DFT results

K2ZnSiTe4 (space group I-42m); N12; volume 31.5 Å³ per atom
CdZn3S4 (space group R3m), at 6 GPa; Stillinger-Weber (force field); volume 19.6 Å³ per atom
PtPdIn (space group C2/m); PBEsol; volume 16.3 Å³ per atom
AgLaPtAu (space group R3m); r²SCAN; volume 22.4 Å³ per atom
MgPb3Sn2Te6 (space group P3m1); PBEsol; volume 31.4 Å³ per atom
BaLuAgSe3 (space group Cmcm); r2SCAN+D3(BJ); volume 26.0 Å³ per atom
Cd3SeTe2 (space group I-4m2); PET-MAD-S 1.6+D3(BJ) (machine-learned potential); volume 32.4 Å³ per atom
Ba2YTaO6 (space group C2/m); LDA; volume 14.5 Å³ per atom
CoNi5 (space group P4/mmm); r²SCAN; volume 10.6 Å³ per atom
Rb2NaInI2Cl2 (space group P2/m); vdW-DF3-opt2; volume 37.6 Å³ per atom
Mg3ZnO4 (space group Pmmm); rigid-ion Morse (force field); volume 9.4 Å³ per atom
MgZnO2 (space group P-4m2); rigid-ion Morse (force field); volume 11.9 Å³ per atom